First-principles data

Tl5Ce2Br12 [C2/m] by r2SCAN+U → electrons per atom (filled shells, Tl 6s) 1.9, band centre from the valence band top (filled shells, Tl 6s) -4.09 eV, electrons per atom (filled shells, Tl 6p) 0.8, electrons per atom (filled shells, Ce 5d) 1.6, electrons per atom (filled shells, Ce 4f) 1.2, band centre from the valence band top (filled shells, Ce 4f) -0.40 eV
orthorhombic La$_{2}$Zn$_{5}$In [#63] by r²SCAN → electrons per atom (filled shells, In 5s) 1.3, band centre from the Fermi level (filled shells, In 5s) -5.50 eV, electrons per atom (filled shells, In 5p) 2.8, band centre from the Fermi level (filled shells, In 5p) -1.58 eV
trigonal La$_{3}$MgIn$_{2}$ [#164] by r²SCAN → electrons per atom (filled shells, In 5p) 2.2, band centre from the Fermi level (filled shells, In 5p) -1.34 eV
La2Ni3Si [Fmmm] by r²SCAN → electrons per atom (filled shells, Si 3p) 3.0, band centre from the Fermi level (filled shells, Si 3p) -2.72 eV
La2Ni4CuB4 [C2/m] by r²SCAN → electrons per atom (filled shells, La 5d) 2.2, band centre from the Fermi level (filled shells, La 5d) -2.92 eV, electrons per atom (filled shells, La 4f) 0.2, band centre from the Fermi level (filled shells, La 4f) -2.11 eV, electrons per atom (filled shells, Ni 3d) 8.8, band centre from the Fermi level (filled shells, Ni 3d) -2.32 eV
monoclinic InV$_{2}$O$_{6}$ [#5] by r2SCAN+U → electrons per atom (filled shells, O 2p) 4.8, band centre from the valence band top (filled shells, O 2p) -3.78 eV
rhombohedral Ag$_{3}$Bi$_{3}$ZrSe$_{8}$ [#166] by r2SCAN+rVV10 → electrons per atom (filled shells, Se 4p) 4.7, band centre from the valence band top (filled shells, Se 4p) -3.02 eV
rhombohedral Pu$_{2}$Ir$_{3}$Zn [#166] by r²SCAN → electrons per atom (filled shells, Pu 6d) 2.6, band centre from the Fermi level (filled shells, Pu 6d) -3.20 eV, electrons per atom (filled shells, Pu 5f) 5.3, band centre from the Fermi level (filled shells, Pu 5f) -1.31 eV, electrons per atom (filled shells, Ir 5d) 8.0, band centre from the Fermi level (filled shells, Ir 5d) -2.81 eV
La2Ru5Ga9 [I4/mmm] by r²SCAN → electrons per atom (filled shells, Ga 4s) 1.0, band centre from the Fermi level (filled shells, Ga 4s) -7.05 eV, electrons per atom (filled shells, Ga 4p) 2.0, band centre from the Fermi level (filled shells, Ga 4p) -3.73 eV
monoclinic Sr$_{2}$GaGe [#11] by r²SCAN → electrons per atom (filled shells, Ge 4p) 3.6, band centre from the Fermi level (filled shells, Ge 4p) -1.70 eV
tetragonal Sc$_{2}$SiO$_{5}$ [#141] by r²SCAN → electrons per atom (filled shells, Sc 3d) 1.1, band centre from the valence band top (filled shells, Sc 3d) -2.61 eV, electrons per atom (filled shells, Si 3p) 0.9, band centre from the valence band top (filled shells, Si 3p) -3.81 eV, electrons per atom (filled shells, O 2p) 5.1, band centre from the valence band top (filled shells, O 2p) -2.13 eV
Ca2Ag3ZnGa4 [P-4m2] by r²SCAN → electrons per atom (filled shells, Ga 4p) 2.7, band centre from the Fermi level (filled shells, Ga 4p) -2.55 eV
monoclinic Rb$_{2}$PuBr$_{4}$Cl$_{2}$ [#12] by r2SCAN+U → electrons per atom (filled shells, Rb 4p) 6.0, band centre from the valence band top (filled shells, Rb 4p) -9.21 eV, electrons per atom (filled shells, Pu 6d) 2.3, electrons per atom (filled shells, Pu 5f) 4.9, band centre from the valence band top (filled shells, Pu 5f) -1.55 eV, electrons per atom (filled shells, Br 4p) 5.4
monoclinic PtSnP [#14] by r²SCAN → electrons per atom (filled shells, Pt 5d) 8.8, band centre from the Fermi level (filled shells, Pt 5d) -4.56 eV, electrons per atom (filled shells, Sn 5s) 1.5, band centre from the Fermi level (filled shells, Sn 5s) -7.38 eV, electrons per atom (filled shells, Sn 5p) 2.4, band centre from the Fermi level (filled shells, Sn 5p) -3.68 eV
La1 Ni1 O6 Te1 [C2, #5] by r2SCAN+U → electrons per atom (filled shells, Te 5s) 0.7, band centre from the valence band top (filled shells, Te 5s) -9.48 eV, electrons per atom (filled shells, Te 5p) 1.2, band centre from the valence band top (filled shells, Te 5p) -5.64 eV, electrons per atom (filled shells, O 2p) 4.9, band centre from the valence band top (filled shells, O 2p) -2.85 eV
monoclinic ScPd$_{8}$Ga$_{2}$ [#12] by r²SCAN → electrons per atom (filled shells, Sc 3d) 1.6, band centre from the Fermi level (filled shells, Sc 3d) -2.79 eV, electrons per atom (filled shells, Pd 4d) 9.3, band centre from the Fermi level (filled shells, Pd 4d) -2.88 eV, electrons per atom (filled shells, Ga 4s) 1.1, band centre from the Fermi level (filled shells, Ga 4s) -7.14 eV
tetragonal K$_{5}$La$_{4}$Si$_{4}$O$_{16}$F [#82] by r²SCAN → electrons per atom (filled shells, K 3p) 5.9, band centre from the valence band top (filled shells, K 3p) -11.37 eV, electrons per atom (filled shells, La 5d) 1.1, band centre from the valence band top (filled shells, La 5d) -2.36 eV, electrons per atom (filled shells, La 4f) 0.2, band centre from the valence band top (filled shells, La 4f) -1.46 eV
La2Cu4InGe3 [P-4m2] by r²SCAN → electrons per atom (filled shells, La 5d) 2.3, band centre from the Fermi level (filled shells, La 5d) -2.46 eV, electrons per atom (filled shells, La 4f) 0.2, band centre from the Fermi level (filled shells, La 4f) -1.82 eV, electrons per atom (filled shells, Cu 3d) 9.7, band centre from the Fermi level (filled shells, Cu 3d) -3.31 eV
monoclinic Co$_{7}$Ir$_{3}$ [#12] by r²SCAN → electrons per atom (filled shells, Co 3d) 7.7, band centre from the Fermi level (filled shells, Co 3d) -2.99 eV, electrons per atom (filled shells, Ir 5d) 8.1, band centre from the Fermi level (filled shells, Ir 5d) -3.50 eV
tetragonal Rb$_{2}$KCuF$_{6}$ [#87] by r²SCAN → electrons per atom (filled shells, F 2p) 5.7, band centre from the valence band top (filled shells, F 2p) -1.61 eV
tetragonal NbRu$_{4}$Sn$_{3}$ [#139] by r²SCAN → electrons per atom (filled shells, Nb 4d) 4.0, band centre from the Fermi level (filled shells, Nb 4d) -3.71 eV, electrons per atom (filled shells, Ru 4d) 7.6, band centre from the Fermi level (filled shells, Ru 4d) -2.93 eV, electrons per atom (filled shells, Sn 5s) 1.2, band centre from the Fermi level (filled shells, Sn 5s) -9.23 eV
YAg2Zn3 [P6/mmm] by r²SCAN → electrons per atom (filled shells, Y 4d) 2.5, band centre from the Fermi level (filled shells, Y 4d) -2.02 eV, electrons per atom (filled shells, Ag 4d) 9.8, band centre from the Fermi level (filled shells, Ag 4d) -5.46 eV, electrons per atom (filled shells, Zn 3d) 10, band centre from the Fermi level (filled shells, Zn 3d) -7.50 eV
tetragonal Sc$_{4}$Pd$_{5}$Pt$_{4}$ [#87] by r²SCAN → electrons per atom (filled shells, Sc 3d) 1.7, band centre from the Fermi level (filled shells, Sc 3d) -2.92 eV, electrons per atom (filled shells, Pd 4d) 9.3, band centre from the Fermi level (filled shells, Pd 4d) -3.31 eV, electrons per atom (filled shells, Pt 5d) 9.0, band centre from the Fermi level (filled shells, Pt 5d) -3.16 eV
monoclinic SrY$_{3}$Fe$_{4}$O$_{12}$ [#6] by r2SCAN+U → electrons per atom (filled shells, Y 4d) 1.2, band centre from the Fermi level (filled shells, Y 4d) -3.41 eV, electrons per atom (filled shells, Fe 3d) 5.7, band centre from the Fermi level (filled shells, Fe 3d) -5.93 eV, electrons per atom (filled shells, O 2p) 5.1, band centre from the Fermi level (filled shells, O 2p) -2.87 eV
trigonal La$_{2}$Pd$_{12}$P$_{7}$ [#147] by r²SCAN → electrons per atom (filled shells, P 3p) 3.6, band centre from the Fermi level (filled shells, P 3p) -4.60 eV
AgSiBO4 [I-4] by r²SCAN → electrons per atom (filled shells, Ag 4d) 9.9, band centre from the valence band top (filled shells, Ag 4d) -1.22 eV, electrons per atom (filled shells, Si 3p) 1.0, band centre from the valence band top (filled shells, Si 3p) -6.13 eV, electrons per atom (filled shells, B 2p) 1.1, band centre from the valence band top (filled shells, B 2p) -7.22 eV
tetragonal Rb$_{2}$CuMnBr$_{6}$ [#139] by r2SCAN+U+rVV10 → electrons per atom (filled shells, Rb 4p) 6.0, band centre from the Fermi level (filled shells, Rb 4p) -10.19 eV, electrons per atom (filled shells, Cu 3d) 9.5, band centre from the Fermi level (filled shells, Cu 3d) -2.43 eV, electrons per atom (filled shells, Mn 3d) 5.2, band centre from the Fermi level (filled shells, Mn 3d) -4.11 eV
monoclinic Au$_{6}$Ge$_{2}$Bi [#12] by r²SCAN → electrons per atom (filled shells, Au 5d) 9.7, band centre from the Fermi level (filled shells, Au 5d) -4.62 eV, electrons per atom (filled shells, Ge 4s) 1.7, band centre from the Fermi level (filled shells, Ge 4s) -8.35 eV, electrons per atom (filled shells, Ge 4p) 2.7, band centre from the Fermi level (filled shells, Ge 4p) -3.94 eV
tetragonal Sr$_{2}$Pt$_{4}$AgGa$_{3}$ [#115] by r²SCAN → electrons per atom (filled shells, Ga 4p) 2.3, band centre from the Fermi level (filled shells, Ga 4p) -3.39 eV
hexagonal Ba$_{2}$Au$_{3}$In$_{6}$ [#189] by r²SCAN → electrons per atom (filled shells, Ba 5p) 6.0, band centre from the Fermi level (filled shells, Ba 5p) -13.76 eV, electrons per atom (filled shells, Au 5d) 9.7, band centre from the Fermi level (filled shells, Au 5d) -4.67 eV, electrons per atom (filled shells, In 5s) 1.3, band centre from the Fermi level (filled shells, In 5s) -5.24 eV
triclinic C$_{13}$H$_{8}$BrN$_{3}$O [#2] by r2SCAN+rVV10 → electrons per atom (filled shells, N 2p) 3.6, band centre from the valence band top (filled shells, N 2p) -4.59 eV, electrons per atom (filled shells, Br 4p) 4.8, band centre from the valence band top (filled shells, Br 4p) -3.37 eV
monoclinic Tl$_{3}$CeSb$_{2}$Te$_{6}$ [#12] by r2SCAN+rVV10 → electrons per atom (filled shells, Tl 6s) 1.9, band centre from the valence band top (filled shells, Tl 6s) -5.17 eV, electrons per atom (filled shells, Tl 6p) 1.1, electrons per atom (filled shells, Ce 5d) 1.8, electrons per atom (filled shells, Ce 4f) 1.2, band centre from the valence band top (filled shells, Ce 4f) -0.12 eV